DFT results

Crystal & Symmetry & Method & Electronic density of states at the Fermi level N(E$_F$) [per eV per atom] \\
\hline
ZrTi2Ni4As4 & Pm & r2SCAN & 0.23 \\
monoclinic Al3 C3 Ta4 Y2 & C2/c & r2SCAN & 0.43 \\
LaY2Ag4Sn4 & Immm & r2SCAN & 0.22 \\
orthorhombic C1 Pt1 Ti3 & Imma & r2SCAN & 0.33 \\
hexagonal Ir2 Sn3 Ti3 & P-62m & r2SCAN & 0.57 \\
rhombohedral Au7 Ba12 Sr1 & R-3 & r2SCAN & 0.75 \\
Hf4Ru3Ir & I4/mmm & r2SCAN & 0.42 \\
Sr2AuP2 & C2/m & r²SCAN+rVV10 & 0.044 \\